DFT results

C migration by the interstitial mechanism in Ta4N3 (space group I4/mmm) (on the way C takes a site of N and pushes that atom out, at the highest saddle for diffusion in three dimensions, C next to 4 Ta, host N displaced off the lattice sites) was studied in DFT (r2SCAN), where its minimum C-Ta distance equals 1.91 Å, its d(C–nearest occupied ideal Ta site) equals 1.38 Å, its distance from C to the nearest N vacancy equals 1.6 Å and its C jump distance equals 3.09 Å.